Simulation summary

## transition state for protolytic elimination of CH4 from Sn(CH3)4 + CH3C(O)OH to form Sn(CH3C(O)O)(CH3)3 in the gas phase, singlet reaction channel
ωB97X-D3(BJ) results
magnitude of the imaginary wavenumber: 1200 cm⁻¹
Hirshfeld charge of the first reactant fragment: 0.19 e

## parallel PtS2-on-HfS2 bilayer undergoing a sliding-induced stacking transition from AbC AbC to AbC BcA, stacking listed bottom to top, anions in uppercase, layers strained to a common in-plane lattice constant
optB86b-vdW results
remark: not checked against measurements
peak sliding shear stress from the AbC AbC stacking configuration: 641 MPa

## AlSc (space group Pm-3m), unsupported (110) film with a thickness of 0.72 nm, made, 3-atomic-layer film with current flowing along [001] at 300 K
PBEsol on rescaled r2SCAN geometries results
remark: not checked against measurements
width-normalised ballistic conductance for a chemical potential shift of -0.2 eV: 6.15 G₀/nm
width-normalised ballistic conductance for a chemical potential shift of -0.1 eV: 6.47 G₀/nm
width-normalised ballistic conductance for a chemical potential shift of +0.1 eV: 5.21 G₀/nm
width-normalised ballistic conductance for a chemical potential shift of +0.2 eV: 4.70 G₀/nm

## amorphous In-Ga-O with In:Ga = 1:2, O atom (bonded to 2 In and 1 Ga; 2.77 Å from the defect) at interstitial H (charge -1; as H on metal; nearest metals Ga at 1.6 Å, Ga at 2.0 Å, Ga at 2.9 Å, Ga at 3.0 Å and In at 3.1 Å)
DFT-r2SCAN results
remark: such values missed their lab check; a learned potential made the glass; usually not the lowest form at this charge
¹⁷O quadrupolar coupling constant C_Q: 5.02 MHz
asymmetry parameter of the nuclear quadrupole interaction: 0.24

## α-AlF3(01-12) decorated with a single added AlF3 unit, ligand transfer F* + GeCl4 → Cl* + GeFCl3, which hands Cl to the added Al atom (originally bonded to 5 F), 1.92 nm² slab cell
r2SCAN+rVV10 results
remark: not checked against measurements; the product has a lower form
energy of reaction between the separated reactants and the separated products: 0.81 eV
desorption energy (E_des) of the gas-phase product: 0.55 eV

## reaction Al(acac)Cl2* → Al(acac)Cl* + Cl* on Al-terminated NiAl(100), acac: acetylacetonate
harmonic transition-state theory on rev-vdW-DF2 results
remark: this method missed its lab check on barriers
log10 of the reverse rate constant in s⁻¹ at 300 °C, per site at unit coverages: 9.9
log10 of the reaction probability per incident gas molecule at 300 °C: 0.0

## MgO, Co dopant on a Mg site (CoMg), spin state with total moment 1 μB for defect charge +2 and 0 μB for defect charge +1
DD-r2SCAN results
remark: the spin is unsure; a lower electronic state was found; such values missed their lab check
full width at half maximum of the emission band at 0 K for electron capture at charge +2: 0.66 eV

## Ag diffusion along the coincidence interface of Cu(111) with two sheets of graphene, commensurate 12:13 surface cells, θ = 16.1°, ε(graphene) = -1.5%, -1.5%
RPBE+D4 results
remark: the same calculation in r2SCAN missed its lab check; an idealized interface; its electronic state is unsure; its dispersion energy is unsure
energy of the Ag interstitial/interstitialcy relative to the lowest-energy Ag configuration there: 1.29 eV

## amorphous In-Zn oxide (In:Zn = 1:5), Zn atom (with a share of the trapped electrons; neighbours O at 1.87 and 2.00 Å; nearest metal Zn at 2.35 Å; 1.99 Å from the defect) at an O vacancy holding one H (charge -1; as H on metal; the missing O was bonded to 1 In and 3 Zn; nearest metals Zn at 1.9 Å, Zn at 2.0 Å, Zn at 2.1 Å, In at 2.6 Å and Zn at 3.1 Å)
DFT-r2SCAN results
remark: such values missed their lab check; a learned potential made the glass; metals trap two of the electrons, and in HSE06 such forms are almost never as stable as charge +1
⁶⁷Zn quadrupole coupling C_Q (eQV_zz/h): 41.5 MHz
asymmetry parameter of the nuclear quadrupole interaction: 0.80

## Ta2N (space group P-31m), P in an interstitial position (P_i), energetically preferred kick-out site, P on the N site with the N atom pushed off-lattice, P coordinated by 6 Ta
DFT-r2SCAN results
d_min(P-Ta): 2.31 Å
P–vacancy distance (vacancy on the nearest ideal N site): 0.04 Å

## α-Al2O3 (space group R-3c), Ca on Al's site next to interstitial H, charge +1, spin 1/2, about C1 symmetry, nucleus: Al with 6 O at 1.85 to 1.98 Å, 1.87 Å from the atom with the most spin
DFT-HSE06 results
²⁷Al nuclear quadrupole coupling constant (NQCC): -1.40 MHz
nuclear quadrupole coupling asymmetry η: 0.80
Voronoi atomic spin population ρ: -0.005 electrons
s contribution to the site's PAW-sphere spin magnetisation: -0.001 electrons
atomic p spin population ρp (PAW sphere): -0.003 electrons
d-orbital spin population in the atom's PAW sphere: -0.001 electrons

## superlattice of alternating (001) layers of perovskite SrTiO3 and LaScO3, (1,1) stacking, σ = 0, Pc, pseudocubic setting, a ≤ b, single domain, 0 K, clamped (fixed-strain) response
DFT-PBEsol results
remark: the same calculation in r2SCAN+rVV10 missed its lab check; the cell is polar, so this may be a frozen ferroelectric's response; omits the quantum motion that keeps real SrTiO3 non-polar
smallest eigenvalue of the static dielectric tensor: 33.8
middle eigenvalue of ε_static: 50.4
ε_static (largest eigenvalue): 52.0

## CdTe, Sb dopant on a Cd site (SbCd), spin state with total moment 1 μB for defect charge +2 and 0 μB for defect charge +1
DFT-HSE06 results
charge-state transition level (+1/+2) referenced to the VBM: 0.07 eV
charge-state transition level (+1/+2) under the CBM: 1.44 eV

## GaAs, Bi dopant on a Ga site (BiGa), spin state with total moment 0 μB for defect charge +2 and 1 μB for defect charge +1
DD-r2SCAN results
charge-state transition level (+1/+2) referenced to the VBM: 0.26 eV
charge-state transition level (+1/+2) under the CBM: 1.09 eV

## unimolecular decomposition Cr(CO)4(OH2)⁻ → CO + Cr(CO)3(OH2)⁻ in vacuum
ωB97M-V//ωB97X-D3(BJ) results
remark: not checked against measurements; the double hybrid and the other functionals disagree; a ground state's spin is unsure
dissociation energy D_0: 1.82 eV

## Ni2Al3 (space group P-3m1), W migration by the vacancy mechanism, on Al's site, paired with a vacancy of Al, rich limits set by the pure elements or spontaneous vacancies, ignoring other compounds
PBEsol on r2SCAN geometries results
remark: the same calculation in r2SCAN missed its lab check; diffusion in real samples may be far faster
diffusion activation energy at the equilibrium vacancy concentration under Ni-rich conditions: 2.97 eV
diffusion activation energy at the equilibrium vacancy concentration under Al-rich conditions: 4.01 eV

## Hf(NMe2)4 adsorbed on hydroxylated monoclinic ZrO2(001), with 7.5 bridging OH per nm², coverage 0.93 per nm², reacted: HfC8H26N4 (with H2 from the surface, on O)
rev-vdW-DF2//r2SCAN+rVV10 results
remark: not checked against measurements; other products may be lower
reactive adsorption energy from the gas (negative if exothermic): -2.77 eV

## zinc blende GaN with Li on 16.7% of the cation sites and Nb on 16.7% of the cation sites, stress-free, one quasi-random Ga32Li8Nb8N48 cell
HSE06 on r2SCAN+rVV10 geometries results
remark: not checked against measurements
energy relative to the wurtzite phase: -18.1 meV per formula unit

## reaction SiH3N(CH3)2* → N(CH3)2* + SiH3* on Si-terminated C54-TiSi2(111) precovered with 3.7 N(CH3)2 per nm², slab cell with a surface area of 1.36 nm²
r2SCAN+rVV10//rev-vdW-DF2 results
remark: the same calculation in rev-vdW-DF2 missed its lab check on clean surfaces' barriers; the layer rearranges into a higher form than its reference, and a lower one may exist; the barrier may be far too high, as the top wasn't joined to the reactant; no saddle, as the path falls straight to the products
barrier along the proposed path, relative to the gas-phase reactant: 0.73 eV

## hydroxylated wurtzite-phase ZnO(10-10) carrying 3.0 terminal and 3.0 bridging OH with 3.0 co-adsorbed H2O per nm², surface O atom (bonded to H and Zn, and to Al of the adsorbate; donating an H bond to O; 0.1 Å above the adsorbate-free surface's top heavy atom) beside the adsorbed product of the step O-H* + AlCl3 → O-AlCl2* + HCl, coverage 0.75 × 10¹⁴ cm⁻²
r2SCAN ΔSCF on r2SCAN+rVV10 geometries results
remark: its lab check passed, but had no case like this; the product may have lower forms
O 1s BE (vs. E_vac of the adsorbate-free surface, one-point calibration to experiment): 536.33 eV
ΔBE(O 1s) vs. the substrate peak: 1.37 eV
initial-state contribution to the O 1s core-level shift relative to the substrate peak: 0.02 eV
screening component of the substrate-referenced oxygen 1s binding-energy shift: 1.35 eV

## inward diffusion of H at the ferromagnetic Ni(100) surface, 1.8 H atoms/nm², from its most stable site up to 2.15 Å deep to that 2.15 to 4.3 Å deep, no tunneling
BEEF-vdW + harmonic transition-state theory on rescaled rev-vdW-DF2 geometries and vibrations results
remark: the same calculation in rev-vdW-DF2 missed its lab check
log₁₀ k (T = 200 °C, k in s⁻¹): 8.8
log₁₀ k (T = 300 °C, k in s⁻¹): 9.6
log₁₀ k (T = 400 °C, k in s⁻¹): 10.1

## Ge3N4 (space group P6_3/m), isostructural with β-Si3N4, shear plane (0001), shear direction [-12-10], remaining stresses relaxed
DFT-r2SCAN results
remark: this method missed its lab check; the crystal gives way abruptly
theoretical shear strength at the first true-stress peak: 15.8 GPa

## polar orthorhombic (Pca21) ZrO2 with Sc on 6.25% of the cation sites and H on 3.12% of the anion sites, cell and ions relaxed to zero stress, single Zr30Sc2O62H2 SQS cell
DFT (LDA) results
remark: not checked against measurements
mean high-frequency relative permittivity: 5.50

## HCOO adsorbed on Mo(110) with a precoverage of 10.7 CO nm⁻², slab cell with a surface area of 1.12 nm²
optB88-vdW//rev-vdW-DF2 results
remark: the same calculation in rev-vdW-DF2 missed its lab check on clean surfaces
energy of formation from H2O(g), CH4(g) and H2(g): 0.78 eV
E_ads − E_ads(clean surface), positive if weaker: 1.04 eV